Task: estimate the DFT-r2SCAN result for Al$_{2}$Cu$_{2}$Co in Imm2, No. 44.
Answer: unit-cell edge length a 2.776 Å, lattice constant b 3.386 Å, lattice parameter c 13.11 Å, volumetric mass density 6.468 g/cc, average nearest-neighbor distance 2.454 Å and Cu–neighbour distance averaged over the 12 closest atoms 2.600 Å